α-cristobalite SiO2 (101) with a trimethylsiloxy grafting density of 2.4 nm⁻² and a surface OH density of 2.4 nm⁻², O atom (in CO2; bonded to C, and to Si of the surface; accepting an H bond from O) of reacted CO2 (turned into C2H3O2 (with CH3 from the slab, on Si)), surface coverage 0.61 nm⁻² by PBEsol ΔSCF on r²SCAN+rVV10 geometries (remark: not checked against measurements; one of several forms of this termination; other products may be lower) -> O 1s XPS chemical shift referenced to the O atom bonded to C in the free CO2 molecule -3.38 eV
amorphous InGaZnO4, O atom (neighbours Ga at 1.91 Å (which has 3 O), Zn at 2.02 Å (4 O), Zn at 2.07 Å (4 O), Zn at 2.08 Å (4 O); 2.74 Å from the defect) at an O vacancy (charge 0; the missing O was bonded to 2 Ga and 1 Zn; nearest metals Ga at 1.4 Å, Ga at 1.5 Å, Zn at 2.8 Å, In at 2.9 Å and In at 3.4 Å) by LAK ΔSCF on r²SCAN geometries (remark: not checked against measurements; a learned potential made the glass; includes a lasting rearrangement of the glass) -> E_B(O 1s) − ⟨E_B(O 1s, defect-free film)⟩ -0.39 eV